Simulation summary

| Compound | System | Theory | Remark | ⟨d(O–Hf)⟩ for bonds to the surface [Å] | Mean Q_Bader of a molecule's largest adsorbed fragment [e] | Change in cell dipole moment relative to the uninhibited surface, positive with the positive end outward [e Å] |
|---|---|---|---|---|---|---|
| amorphous HfO2 with 6.7 OH per 100 Å² of surface | full inhibitor layer of isopropanol (bound by iPrOH + OH* → C3H7O* + H2O), 1.19 nm² supercell, coverage of 5.0 molecules/nm² | r²SCAN+rVV10 | one patch of a glass that a learned potential made; the full layer is unfavourable at 200 °C and 100 Pa | 2.15 | -0.70 | 0.24 |